Computed values

1. adsorbate-free Mo(110), surface Mo atom (bonded to 10 Mo, and to Ga of the adsorbate; level with the adsorbate-free surface's top heavy atom; one of 2 alike) beside the adsorbed product of the step GaMe3 → GaMe2* + Me*, adsorbed at an areal density of 0.89/nm²: RPBE ΔSCF on r2SCAN+rVV10 geometries (remark: its lab check passed, but had no case like this; the product may have lower forms) molybdenum 3d5/2 electron binding energy below the Fermi level after calibration against a single experimental peak 227.66 eV, Mo 3d5/2 binding energy shift relative to the substrate peak -0.23 eV